When Mo3WS4Se4 (Pm, no. 6) (+2% (001) biaxial strain, out-of-plane dimension fixed) is calculated with rev-vdW-DF2, the average distance from each atom to its closest neighbor is 2.469 angstrom, the shortest S–X distance (X in the first shell) is 2.425 angstrom and the longest center-to-vertex distance in the S coordination polyhedron is 2.441 angstrom.

We ran HSE06@PBE on AlInPAs (R3m, no. 160) (-2% biaxial strain parallel to (10-10)) and found that its calculated bandgap energy is 1.4 eV.

We ran PET-OMAD-S (machine-learned potential) on AlGa5In2P8 (P3m1, no. 156) (remark: without LO-TO splitting) and found that its highest phonon wavenumber at q = 0 (without LO–TO splitting) is 433 cm⁻¹.

We ran DFT (PBEsol) on a two-dimensional crystal of Sn2Ge2P2IBr (biaxial strain ε_∥ = -1.5%) (remark: doubtful) and found that its conduction band minimum below the vacuum level is 4.3 eV.

We ran BLYP on alpha-MoB2 (P6/mmm) (-1% biaxial strain in the (0001) plane) and found that its lowest zone-center optical phonon frequency (negative if imaginary) is 243.8 cm⁻¹.

When KBiTi2O6 (Fm-3m) (at 6 GPa) is calculated with GLLB-SC (remark: doubtful), the hole eff. mass (directional harmonic avg.) is 1.612 m₀.

When Al3AsSb2 (Imm2, no. 44) is calculated with DFT (PBE) (remark: doubtful), the m_e* is 0.10 m₀.

We ran PBE+SOC on Sn8CuPd (C222, no. 21) (uniaxially strained by -2.4% along [100]) and found that its DOS within ~0.2 eV of E_F is 0.394 states/eV per atom.